DFT results

Calculations on S replacing P in tetragonal zinc tetraphosphide (ZnP₄) (space group P4₁2₁2) (8b position, fractional coordinates 0.01, 0.9, 0.13, optimal growth conditions for forming the defect) with r²SCAN with HSE06 band edges yield a formation energy with Fermi level at valence band top (charge +1) of 0.28 eV, a formation energy with Fermi level at valence band top (charge 0) of 1.48 eV and a formation energy with Fermi level at valence band top (charge -1) of 2.46 eV.